Calculated properties

| Compound | Case | Functional | Remark | ε(+1/-1) − E$_{VBM}$ at -2% (001) biaxial strain, lowest-energy orientation [eV] | ε(+1/-1) − E$_{VBM}$ at +2% (001) biaxial strain, lowest-energy orientation [eV] | Fermi level above E$_V$ at which the stable charge state changes between +1 and -1, for the lowest-energy defect orientation at +1% strain under uniaxial stress along [110] [eV] |
|---|---|---|---|---|---|---|
| diamond cubic elemental silicon | Al–O defect pair (Al$_\text{Si}$–O$_\text{i}$), lowest-energy configuration for each charge state | hybrid DFT (HSE06) | it may have changed its form | 0.367 | 0.101 | 0.199 |